DFT results

WC gives NaLiFe$_2$Bi$_2$ (P4mm) a net magnetic moment μ of 0.81 μB per atom.
DFT (PBE) gives Ta4Co6RhCu (Cm) (at 4.5 GPa) a net magnetic moment μ of 0.17 μB per atom.
DFT (r2SCAN) gives LaInNi$_2$O$_6$ (R3) a net magnetic moment μ of 0.20 μB per atom.
DFT (PBE) predicts that MnBi$_2$SnO$_6$ (Cm) has a net magnetic moment μ of 0.46 μB per atom.
DFT (PBE) gives Fe$_2$PtPdNi$_8$ (P2/m) (+1% equibiaxial strain in (001)) a net magnetic moment μ of 0.96 μB per atom.
LAK predicts that BaCu$_3$Ru$_4$O$_{12}$ (Im$\bar{3}$) has a net magnetic moment μ of 0.40 μB per atom.
mBJ gives HfVO4 (P21) (spins ferromagnetic) a net magnetic moment μ of 0.17 μB per atom.
vdW-DF-C09 predicts that VZrN$_2$Cl (F222) has a net magnetic moment μ of 0.00 μB per atom.
DFT (PBE) gives CoIr (P4mm) a net magnetic moment μ of 0.82 μB per atom.
PBE+D3(BJ) gives the rhenium vanadium sulfide ReVS4 (P-3m1) a net magnetic moment μ of 0.10 μB per atom.
PBE+D3(BJ) predicts that SbVS$_4$ (P$\bar{6}$m2) (in the SbVSe$_4$ lattice) has a net magnetic moment μ of 0.17 μB per atom.
hybrid DFT (HSE06) gives PrBi$_2$O$_4$I (P4/mmm) a net magnetic moment μ of 0.24 μB per atom.
DFT (PBE) gives Fe2Co3Ni3 (P4mm) a net magnetic moment μ of 1.51 μB per atom.
WC predicts that manganese disulphide (Fd$\bar{3}$m) has a net magnetic moment μ of 0.93 μB per atom.
PBE+U gives Cs2Co3SnF12 (R-3m) a net magnetic moment μ of 0.17 μB per atom.
DFT (r2SCAN) gives Co$_2$ZrSnH$_6$ (Amm2) a net magnetic moment μ of 0.29 μB per atom.